crystal  symmetry  theory  result
Cs3Sr2PaS6  C2/m, #12  r2SCAN+rVV10  rms displacement u_rms of Pa along [100] at T = 298 K 0.082 Å; r.m.s. amplitude of vibration of protactinium parallel to the b axis at 298 K 0.081 Å; rms thermal displacement of Pa atoms parallel to c at 298 K 0.087 Å; rms displacement u_rms of S along [100] at T = 298 K 0.106 Å; r.m.s. amplitude of vibration of sulfur parallel to the b axis at 298 K 0.106 Å; rms thermal displacement of S atoms parallel to c at 298 K 0.106 Å
Ba6Sc2W3O18  R-3m, #166  r²SCAN  rms thermal displacement of O atoms parallel to c at 298 K 0.085 Å; rms displacement of O perpendicular to c at 298 K 0.087 Å